A Mg$_\text{Ti}$-N$_\text{O}$ pair in anatase (titanium dioxide) (net charge 0, electron spin 1/2, roughly Cs local symmetry) was studied in PBEsol on HSE06 geometries, where its total spin population on the Mg atoms equals 0.00 electrons, its total spin population on the N atoms equals 0.60 electrons, its total spin population on the O atoms equals 0.39 electrons and its total spin population on the Ti atoms equals 0.01 electrons.
Within DD-PBE0 on HSE06 geometries, a Na$_\text{Mg}$-v$_\text{Mg}$ pair in MgO (magnesium oxide) (q = -1, S = 1, near-C2v point group) is found to have a total spin population on the Mg atoms of -0.01 electrons, a total spin population on the Na atoms of 0.00 electrons and a total spin population on the O atoms of 2.01 electrons.